Simulation summary

Task: estimate the DFT (r2SCAN) result for ordered Si0.5Ge0.5 [Pm, no. 6] (+0.8% [010] uniaxial strain).
Answer: theoretical electronic band gap 0.48 eV
In the lab, Si0.5Ge0.5 (alloy, amorphous) shows an optical gap of 1.45 eV (film, hydrogenated a-Si,Ge:H, about 50 at.% Ge, glow discharge, Tauc plot).

Q: What does GW (G₀W₀@LDA) give for ordered Hf0.5Zr0.5O2 [Cmmm, no. 65] (at 12 GPa)?
A: The theoretical electronic band gap is 5.66 eV.